Computed values

r²SCAN predicts that the tantalum copper aluminum carbide Ta3CuAl2C (Fd-3m, #227) has a Ta-site Vzz of -33.6 ×10²¹ V/m², an EFG asymmetry parameter η at the Ta site of 0.01, an abs(CQ) for Ta of 2575 MHz, a highest-frequency Ta NQR line of 552 MHz, a Cu-site Vzz of 1.93 ×10²¹ V/m² and an EFG asymmetry parameter η at the Cu site of 0.00. r²SCAN gives the lithium niobium oxide Li11Nb12O36 (P1, #1) a computed band gap of 1.1 eV. HSE06 gives DyErO2S (P3m1, #156) (remark: 4f levels left out) a computed smallest direct gap of 4.32 eV. r²SCAN predicts that YSc3Fe (Pm-3m) has an absorptive part of the interband relative permittivity at 3 eV of 12 and an absorptive part of the interband relative permittivity at 5 eV of 4.9. HSE06 predicts that NaRu(CO3)2 (R-3, #148) has a computed band gap of 2.5 eV. r²SCAN predicts that intermetallic Sc2Pd3Cu4 (C2/m, #12) has a lightness in the CIE L*a*b* color space of 75, a CIE 1976 a* coordinate of 0.00, a CIELAB yellow-blue coordinate b* of -3 and a C* of 3. r²SCAN gives the barium nickel arsenide Ba2Ni3As4 (Fmmm, #69) a bulk modulus B of 43 GPa. r²SCAN predicts that the rhodium palladium boride RhPd3B2 (Pm, #6) has a rhodium 4d density of states at the Fermi energy per eV per rhodium atom of 0.40, a palladium 4d density of states at the Fermi energy per eV per palladium atom of 0.16 and a boron 2p density of states at the Fermi energy per eV per boron atom of 0.15. r2SCAN+U predicts that VPO4 (Pnma) has an elastic tensor component C11 of 270 GPa, an elastic tensor component C12 of 85.2 GPa, an elastic tensor component C13 of 99.6 GPa, an elastic tensor component C22 of 172 GPa, an elastic tensor component C23 of 60.1 GPa and an elastic tensor component C33 of 183 GPa. r²SCAN gives famatinite Cu3SbS4 (I-42m) an elastic tensor component C11 of 102 GPa, an elastic tensor component C12 of 64.6 GPa, an elastic tensor component C13 of 64.5 GPa, an elastic tensor component C33 of 101 GPa, an elastic tensor component C44 of 42.0 GPa and an elastic tensor component C66 of 41.3 GPa. r²SCAN predicts that CaCoIn5 (P4/mmm) has a heat of formation of -0.2 eV/atom. r²SCAN gives V6SiC3 (P2_1/m, #11) an optical reflectivity R at 450 nm of 50 %, an optical reflectivity R at 550 nm of 55 %, an optical reflectivity R at 633 nm of 57 % and an optical reflectivity R at 650 nm of 57 %. r²SCAN predicts that TiV4Mo (P21/m) has a magnetization M of 0.0 μB per atom. r²SCAN gives intermetallic BaSr2In9 (R-3m, #166) a 5p orbital population per Ba atom (occupied states) of 6.0, an occupied Ba 5p band center relative to the Fermi level of -14.36 eV, a 5s orbital population per In atom (occupied states) of 1.2, an occupied In 5s band center relative to the Fermi level of -5.22 eV, a 5p orbital population per In atom (occupied states) of 2.2 and an occupied In 5p band center relative to the Fermi level of -2.91 eV. r2SCAN+U gives YW4O12 (Fmmm) an avg. Bader vol. (Y) of 11.7 Å^3, an avg. Bader vol. (W) of 9.4 Å^3 and an avg. Bader vol. (O) of 13.9 Å^3. r²SCAN gives the praseodymium yttrium vanadium oxide PrY3V4O16 (C222, #21) a heat of formation of -3.3 eV/atom.